DFT results

bare Mo(110) versus bare amorphous HfO2, initial uptake of MoO2Cl2 with no inhibitor, 10 Pa precursor partial pressure by transition-state theory on rev-vdW-DF2//r2SCAN+rVV10 (no better than guessing on published processes) (remark: this method missed its lab check on sticking probabilities; first steps on ideal surfaces, not a film's selectivity; one patch of a glass that a learned potential made; this approach missed its lab check on selectivity; uptake on Mo(110) may be too high; uptake on bare HfO2 may be too high) → log10 of the uptake rate on Mo(110) over that on bare HfO2 (250 °C) 0.0, log10 of the uptake rate on Mo(110) over that on bare HfO2 (400 °C) 0.0